## orthorhombic TaPd2 (Immm, No. 71), -2.25% [001] uniaxial strain, lateral dimensions fixed
rVV10 results
DOS within ~0.2 eV of E_F: 0.609 states/eV per atom
mean carrier speed at the Fermi energy: 4.983 10⁵ m/s
energy difference ΔE with respect to the unstrained lattice: 9.028 meV atom⁻¹
uniaxial stress σ (positive in tension): -8.239 GPa

## D03 triiron silicide, -2.4% uniaxial deformation along [110]
r2SCAN results
DOS within ~0.2 eV of E_F: 0.713 states/eV per atom
mean carrier speed at the Fermi energy: 4.017 10⁵ m/s
degree of spin polarisation around E_F: -43.65 %
largest atomic spin magnetic moment: 2.662 μ_B
energy difference ΔE with respect to the unstrained lattice: 0.848 meV atom⁻¹
uniaxial stress σ (positive in tension): -0.309 GPa
experiment: unstrained Fe3Si (D03, Fm-3m): ordered moment 2.3 μB (for Fe, B site, approximate, neutron diffraction)

## hexagonal Ti4SnPN2 (P-6m2, No. 187)
r2SCAN results
DOS within ~0.2 eV of E_F: 0.528 states/eV per atom

## SrPdMg (P-6m2), on the lattice of SrPdIn
BLYP results
DOS within ~0.2 eV of E_F: 0.456 states/eV per atom
mean carrier speed at the Fermi energy: 6.178 10⁵ m/s

## rhombohedral In5N2PAs2 (R3m, No. 160), (0001) in-plane biaxial strain of +0.8%
PBEsol results
DOS within ~0.2 eV of E_F: 0.088 states/eV per atom
energy difference ΔE with respect to the unstrained lattice: 1.188 meV atom⁻¹
average in-plane normal stress (+ tensile, − compressive): 1.022 GPa

## monoclinic ordered Sn0.25Si0.75 (P2/m, No. 10), lattice fixed to that of GeSi3
PBEsol results
DOS within ~0.2 eV of E_F: 0.096 states/eV per atom

## tetragonal ZrAuZn2 (P4/mmm, No. 123)
LAK results
DOS within ~0.2 eV of E_F: 0.754 states/eV per atom
mean carrier speed at the Fermi energy: 4.845 10⁵ m/s

## rhombohedral CaZnGe2 (R-3m, No. 166)
r²SCAN+D3(BJ)+SOC results
DOS within ~0.2 eV of E_F: 0.465 states/eV per atom